Simulation summary

When C8H8N2O2 in C2/c, #15 (at 3 GPa) is calculated with r2SCAN+D3(BJ), the lowest q = 0 optical phonon frequency ν_opt (minus sign if imaginary) is 93.80 cm⁻¹. We ran MACE-MPA-0 (machine-learned potential) on barium yttrium carbide (Ba5YC6) in C2/m, #12 and found that its lowest q = 0 optical phonon frequency ν_opt (minus sign if imaginary) is 40.33 cm⁻¹. We ran GGA-PBEsol on ScZnAlSn in Pmmm and found that its lowest q = 0 optical phonon frequency ν_opt (minus sign if imaginary) is 98.96 cm⁻¹. We ran GGA-PBEsol on Cu4HF3 in Pm-3m, #221 and found that its lowest q = 0 optical phonon frequency ν_opt (minus sign if imaginary) is -356.6 cm⁻¹.